[PBEsol+DMFT] Rh1 Sb1 V1 (F-43m), 2.5 GPa: long-time d-shell moment in the paramagnet (maximum over sites) = 1.191 μB, largest instantaneous d-shell magnetic moment = 2.213 μB, QP mass enhancement = 2.103
[MACE-MPA-0 (machine-learned potential)] Nb3Ir (Pm-3n), -0.5% biaxial strain in the (001) plane: lowest zone-center optical phonon frequency (negative if imaginary) = 69.02 cm⁻¹